First-principles data

Crystal & Space group & Case & Theory & Remark & Result \\
\hline
Rh1 Sn2 & No. 140 & Ir atom occupying a Rh lattice site, 1 in every 8 substituted & r²SCAN & - & density of states within about 0.4 eV of the Fermi level 0.347 states/eV per atom \\
Co4 Pt1 Ti1 & No. 216 & - & r²SCAN & doubtful & density of states within about 0.4 eV of the Fermi level 1.049 states/eV per atom; spin polarisation near the Fermi level -56.66 %; largest spin moment on one atom 1.882 μB \\
S3 Si1 Sr1 & No. 221 & - & r²SCAN & - & density of states within about 0.4 eV of the Fermi level 0.373 states/eV per atom; shear modulus (Hill average) 43.47 GPa; Young's modulus (Hill average) 109.3 GPa; elastic constant C11 123.9 GPa; elastic constant C12 50.76 GPa; elastic constant C44 48.80 GPa \\
Mo1 Rh7 & No. 225 & neutral Mo vacancy, cell size N_atoms = 32 & HSE & - & density of states within about 0.4 eV of the Fermi level 0.790 states/eV per atom \\
Mo1 Re1 S8 V2 & No. 25 & neutral interstitial O atom, cell size N_atoms = 24 & HSE & doubtful: the cells may be in different spin or electronic states, so their differences needn't come from the stated change & density of states within about 0.4 eV of the Fermi level 0.216 states/eV per atom \\
C4 Ti2 V1 W1 & No. 2 & Cr atom occupying a W lattice site, 1 in every 4 substituted & HSE & - & density of states within about 0.4 eV of the Fermi level 0.253 states/eV per atom; spin polarisation near the Fermi level -4.12 %; net spin moment of the cell 3.611 μB; largest spin moment on one atom 2.343 μB \\
Al3 In2 Pd1 Y3 & No. 157 & neutral interstitial B atom, cell size N_atoms = 27 & r²SCAN & - & density of states within about 0.4 eV of the Fermi level 0.345 states/eV per atom \\
Sc3CoAl3Sn2 & P31m & In substituting for Al, 1 in 9 & optB88-vdW & - & density of states within about 0.4 eV of the Fermi level 0.479 states/eV per atom \\
Cu4 Pd8 Y1 & No. 12 & - & r2SCAN+D3(BJ) & - & density of states within about 0.4 eV of the Fermi level 0.754 states/eV per atom \\
Ag6 Al1 Cu5 & No. 38 & - & r2SCAN+D4 & - & density of states within about 0.4 eV of the Fermi level 0.299 states/eV per atom \\
Al1 Fe4 W1 & No. 216 & neutral Al-on-W antisite, cell size N_atoms = 24 & WC & - & density of states within about 0.4 eV of the Fermi level 0.806 states/eV per atom; spin polarisation near the Fermi level -4.90 %; net spin moment of the cell 27.9 μB; largest spin moment on one atom 1.859 μB \\
Co2 Y1 Zr1 & No. 123 & Ca atom occupying an Y lattice site, 1 in every 8 substituted & r2SCAN+rVV10 & - & density of states within about 0.4 eV of the Fermi level 0.464 states/eV per atom; spin polarisation near the Fermi level 31.64 %; net spin moment of the cell 10.03 μB; largest spin moment on one atom 1.307 μB \\
Co7 Ge6 Zr4 & No. 229 & Ir atom occupying a Co lattice site (6-fold site), 1 in every 14 substituted & r2SCAN+SOC & - & density of states within about 0.4 eV of the Fermi level 0.503 states/eV per atom \\
Nb5 Ta5 W2 & No. 12 & Zr atom occupying a Ta lattice site (next to 6 Nb, 6 Ta and 2 W), 1 in every 15 substituted & HSE & - & density of states within about 0.4 eV of the Fermi level 0.958 states/eV per atom \\
N3 Nb4 Ti2 & No. 8 & W atom occupying a Nb lattice site (site 3 of 3), 1 in every 12 substituted & vdW-DF3-opt1 & - & density of states within about 0.4 eV of the Fermi level 0.414 states/eV per atom \\
SrCa2Zn2 & I4/mmm & Ni substituting for Zn, 25% Ni & GGA-PBEsol & - & density of states within about 0.4 eV of the Fermi level 0.888 states/eV per atom \\